Calculated properties

## hexagonal calcia (0001) surface [P6_3/mmc, No. 194]
r2SCAN results
ionization energy: 4.54 eV

## trigonal SrLuMgGa2Se6F [P312, No. 149]
r²SCAN+U, at the ground state's structure results
estimated depth of Ce³⁺'s 5d level below the conduction band: 0.20 eV

## hexagonal Ti5MoGa3 [P6_3/mcm, No. 193]
r2SCAN results
shear modulus: 75 GPa
Young's modulus: 191 GPa

## cubic Y6Mg23 [Fm-3m, No. 225], H_i defect
BEEF-vdW results
remark: in a cell of 29 atoms
binding energy of one added H atom: 0.64 eV
volume that one added H atom takes up: 1.0 Å³

## rhombohedral ScV2O4 [R3m, No. 160]
r2SCAN results
volume: 11.3 Å³ per atom

## orthorhombic aluminium telluride [Cmc2_1, No. 36]
r2SCAN results
electronic permittivity by r2SCAN: 7.00

## rhombohedral Pb3Ta2SeS3 [R3m, No. 160]
vdW-DF3-opt2 results
formation energy: -0.76 eV per atom

## monoclinic Lu4Si9O3N14 [Cm, No. 8]
r2SCAN results
formation energy: -1.72 eV per atom